Computed values

TmZnAl (P63/mmc) by r2SCAN meta-GGA => mean Bader effective charge QB of Tm 1.44 e, mean Bader effective charge QB of Zn -1.55 e, mean Bader effective charge QB of Al 0.11 e
KRu(PO4)2 (#2) by r2SCAN meta-GGA => mean Bader effective charge QB of K 0.91 e, mean Bader effective charge QB of Ru 2.28 e, mean Bader effective charge QB of P 3.86 e, mean Bader effective charge QB of O -1.36 e
intermetallic CuAg8 (#71) by r2SCAN meta-GGA => mean Bader effective charge QB of Cu 0.12 e, mean Bader effective charge QB of Ag -0.01 e
HfCrGe (hafnium chromium germanide) (#62) by r2SCAN meta-GGA => mean Bader effective charge QB of Hf 1.39 e, mean Bader effective charge QB of Cr 0.31 e, mean Bader effective charge QB of Ge -1.69 e
intermetallic Co2Ni2Ga (#166) by r2SCAN meta-GGA => mean Bader effective charge QB of Co 0.12 e, mean Bader effective charge QB of Ni -0.25 e, mean Bader effective charge QB of Ga 0.27 e
Sn3O2F2 (#62) by r2SCAN+rVV10 => mean Bader effective charge QB of Sn 1.43 e, mean Bader effective charge QB of O -1.33 e, mean Bader effective charge QB of F -0.81 e
Sb4Te3 (R-3m) by r2SCAN+rVV10 => mean Bader effective charge QB of Sb 0.30 e, mean Bader effective charge QB of Te -0.40 e
LaCoAl4 (Cmcm) by r2SCAN meta-GGA => mean Bader effective charge QB of La 1.21 e, mean Bader effective charge QB of Co -3.58 e, mean Bader effective charge QB of Al 0.59 e
intermetallic Ti6RuAl (#12) by r2SCAN meta-GGA => mean Bader effective charge QB of Ti 0.52 e, mean Bader effective charge QB of Ru -2.79 e, mean Bader effective charge QB of Al -0.35 e
ordered Ga0.75Al0.25N (#6) by r2SCAN meta-GGA => mean Bader effective charge QB of Ga 1.65 e, mean Bader effective charge QB of Al 2.48 e, mean Bader effective charge QB of N -1.86 e
Mg5MnAu6 (Immm) by r2SCAN meta-GGA => mean Bader effective charge QB of Mg 1.62 e, mean Bader effective charge QB of Mn 0.95 e, mean Bader effective charge QB of Au -1.51 e
SrMg2Zn2Ge2 (strontium magnesium zinc germanide) (#166) by r2SCAN meta-GGA => mean Bader effective charge QB of Sr 1.38 e, mean Bader effective charge QB of Mg 1.55 e, mean Bader effective charge QB of Zn -0.59 e, mean Bader effective charge QB of Ge -1.64 e